Computed values

gallium monophosphide, complex formed by a Ga vacancy and a substitutional Si impurity at the Ga site, charge +1, spin 3/2, about Cs symmetry, nucleus: P with 4 Ga at 2.36 to 2.37 Å, 3.79 Å from the atom with the most spin by DD-PBE0 on HSE06 geometries (remark: the ground state is unsure; the isotropic part lacks core polarization) → ³¹P isotropic hyperfine interaction a_iso 11.4 MHz, ³¹P dipolar HFC A_dip (A∥ = A_iso + 2A_dip) 6.65 MHz